At the rev-vdW-DF2 level, Hf(HF)NF adsorbed on Hf/N-terminated HfN(100) (remark: some starts fell apart, so it may be short-lived) shows a length of the Hf–N bond in the adsorbed state of 1.90 Å.